Simulation summary

According to PBEsol, Pd2PtSn (P4/mmm) (-1.5% biaxial strain in the (001) plane) (remark: doubtful: the average over energy may be far from the value at the Fermi level itself, and can even change the other way) has a near-Fermi-level density of states (DOS, window half-width ≈ 0.2 eV) of 0.302 states/eV per atom. At the r2SCAN level, SbSc2Se (R-3m, No. 166) shows a formation energy from the elements of -1.47 eV per atom. According to PBEsol, Al2SeSn (I-42d, No. 122) ((110) biaxial strain, ε = +3%) has an E_strain of 14.73 meV/atom and an average of the two in-plane principal stresses (tension taken as positive) of 2.857 GPa. At the PET-OMat-S (machine-learned potential) level, Hf2PdW (P4/mmm, No. 123) (+4.5% uniaxial deformation along [110]) shows a lowest zone-centre optic mode frequency (negative when imaginary) of 75.30 cm-1. At the r2SCAN level, WPt3 (P63/mmc) shows a phonon-limited basal-plane resistivity at 300 K of 17.89 μΩ-cm, a c-axis ρe-ph at 300 K of 57.35 μΩ-cm, an electron-phonon interaction constant lambda of 0.347 and a mean free path le of conduction electrons at 300 K of 7.073 nm. At the SevenNet-0 (machine-learned potential) level, Al4AsPSb2 (Amm2, No. 38) shows an average volume per atom of 25.6 Å³ per atom. At the r2SCAN level, F6HfZn (R-3, No. 148) (keeping the ZnTiF6 lattice) shows an average nearest-neighbor distance of 1.998 Å and an average distance from the Hf site to its 6 nearest neighbors of 1.997 Å. At the HSE06 level, Mo3SSe5 (P3m1, No. 156) shows a calculated bandgap energy of 0.00 eV. According to HSE06, Ag2Cu3Pt (P-3m1, No. 164) (keeping the NiCu3Ag2 lattice) (remark: without LO-TO splitting) has a highest phonon wavenumber at q = 0 (without LO–TO splitting) of 238 cm-1. At the LDA level, AgZn5 (P-62m, No. 189) shows an average volume per atom of 13.8 Å³ per atom. At the EAM (force field) level, MoSi2-type AlAu2 (I4/mmm, No. 139) (+1% (001) biaxial strain, out-of-plane dimension fixed) shows an E_strain of 2.524 meV/atom and an average of the two in-plane principal stresses (tension taken as positive) of 2.284 GPa. According to r2SCAN, AgCl5Li4 (R3m, No. 160) has a CBM effective mass of 0.81 m_e.